Task: estimate the optB86b-vdW result for a bilayer of MoSSe (S-Mo-Se from the bottom) on WSe2 midway between AbA BaB and AbA CbC stacking (stacking listed bottom to top, anions in uppercase, layers strained to a common in-plane lattice constant) (remark: not checked against measurements).
Answer: out-of-plane potential difference (top minus bottom, in vacuum) 610.1 mV

Task: estimate the r²SCAN with HSE06 band edges + a polaron self-interaction correction result for Cl on O's site in B-Nb2O5 (C2/c) (on the 8f site with 2 Nb neighbours at a mean 1.94 Å) (remark: this method missed its lab check on levels).
Answer: zero-phonon transition energy for hole capture by the q = 0 defect 3.50 eV, Franck-Condon shift d$_{FC}$ for capture of a hole by a center of charge 0 0.58 eV, ⟨ħω⟩ (h⁺ capture, initial q = 0) 81 meV, lower limit on the Huang–Rhys factor for hole capture by a center of charge 0 7.1, classical energy barrier for hole capture by multiphonon emission at charge 0 3.71 eV and FWHM at room temperature of the luminescence from hole capture by a centre of charge 0 0.53 eV

Task: estimate the HSE result for the O–Pt complex (O$_{i}$–Pt$_{Si}$) in c-silicon (charge +1, spin 1/2, about Cs symmetry, nucleus: Pt with 4 Si at 2.33 to 2.37 Å, part of the defect and with the most spin) (remark: transition-metal guests' couplings missed their lab check; probably depends on the cell's size; much of the isotropic part may be the PAW potential's error; the orbital term is left out, and may be large).
Answer: ¹⁹⁵Pt isotropic hyperfine constant -357 MHz

Q: What does PBEsol on rescaled r²SCAN geometries give for a substrate-free layer, 1.3 nm thick, parallel to the (100) plane of orthorhombic titanium monosilicide (Pnma) (atomic layers: 16, termination: Ti on Si (both faces), unrelaxed first interlayer spacing: 0.86 Å, temperature: 300 K, current direction: [010]) (remark: not checked against measurements; very sensitive to the Fermi level)?
A: The ballistic conductance divided by width (G$_b$/W) is 2.75 G₀/nm, the ballistic conductance normalised to cross-sectional area is 0.165 ×10¹⁵ S/m², the ballistic conductance per unit area normalised by its bulk value is 0.627 and the conductivity relative to bulk at the same constant relaxation time is 0.308.

Task: estimate the ωB97M(2)//PBE0-D3(BJ) result for the gas-phase reaction ZrCl4 + H2O → ZrCl3(OH) + HCl (remark: not checked against measurements).
Answer: ΔH(298 K) of reaction 11.0 kJ mol⁻¹

Task: estimate the r²SCAN+rVV10 with PBEsol's Born charges and ε∞ result for an anatase cell of 8 TiO$_2$ units with 1 Nd and 1 Ta occupying Ti positions (lowest in energy of the arrangements tried, relaxed to σ$_{ij}$ = 0, P1 space group, ideal anatase frame with a ≤ b, one domain, fixed-strain response at 0 K) (remark: this method missed its lab check; the cell is polar, so this may be a frozen ferroelectric's response).
Answer: Tr(ε$_{static}$)/3 44.8, ε$_a$(0) 45.7, zero-frequency dielectric constant for E ∥ b 63.7 and total (ionic + electronic) dielectric constant in the c direction 25.0

Q: What does r²SCAN + SOC + Boltzmann transport with a constant mean free path give for rhombohedral Mo$_3$S$_3$Br (R$\bar{3}$) (r2SCAN-relaxed structure) (remark: the same calculation in r2SCAN missed its lab check)?
A: The apparent carrier density 1/(e·abs(⟨R$_H$⟩)) at 295 K is 3.47 ×10²² cm⁻³ and the Hall mobility per nm of mean free path at 295 K is 0.446 cm2/V·s.

Q: What does LC-ωPBE-D3(BJ)/SMD//B3LYP-D4 with no outer waters and a literature proton hydration energy give for the aqueous equilibrium [Ti(OH)(H2O)5]³⁺ ⇌ [TiO(H2O)5]²⁺ + H⁺ (remark: the same calculation in ωB97M-V/SMD missed its lab check; the method's mean absolute error on like measurements is 4.1 log units)?
A: The acid dissociation constant (pKa) at 25 °C is -16.3.

Task: estimate the RPBE//rev-vdW-DF2 result for H$_2$(a) → 2 H(a) over Pt(111) (remark: the path may rise further; probably too high; it probably has a faster way to split; only an estimate, as no saddle converged).
Answer: barrier height from the adsorbed reactant to the transition state 0.12 eV and transition-state energy relative to the gas-phase reactant 0.16 eV

Task: estimate the LAK on r²SCAN geometries result for an O vacancy (charge +1; the missing O was bonded to 2 In and 1 Ga; nearest metals Ga at 1.8 Å, In at 2.0 Å, In at 2.5 Å, Ga at 3.5 Å and In at 3.5 Å) in a-InGaZnO$_4$ (cooling rate 270 K/ps) (remark: not checked against measurements; a learned potential made the glass; this form is never the stable one in HSE06).
Answer: root-mean-square width of the entire electron spin resonance spectrum arising from indium, gallium and hydrogen hyperfine interactions 95.0 mT, standard deviation of the complete electron paramagnetic resonance line shape from hyperfine coupling to all indium, gallium and hydrogen nuclei but the single largest contributor 33.0 mT and spin-density participation ratio normalised to a cell of about 170 atoms 0.036

Q: What does transition-state theory on r²SCAN+rVV10 give for a single adatom of Ru on Cu(100) with one quarter of its top-layer sites taken by Zn (remark: not checked against measurements; the added element's arrangement is assumed; the prefactor is assumed, and may be tenfold off)?
A: The adatom-surface atom exchange rate per path at 25 °C is 0.90 s⁻¹, the adatom-surface atom exchange rate per path at 100 °C is 310 s⁻¹, the adatom-surface atom exchange rate per path at 250 °C is 240000 s⁻¹ and the adatom-surface atom exchange rate per path at 400 °C is 9.8e+06 s⁻¹.

Q: What does r²SCAN give for the H–C complex (H$_{i}$–C$_{O}$) in bixbyite indium sesquioxide (charge -1, C1 symmetry, atom: the defect's C, with 1 H and 4 In as neighbours)?
A: The ω$_E$ (stiffest axis, all other atoms clamped) is 932 1/cm, the middle principal Einstein frequency of the atom with the rest of the lattice held fixed is 661 1/cm and the ν̃_E (softest axis, all other atoms fixed) is 512 1/cm.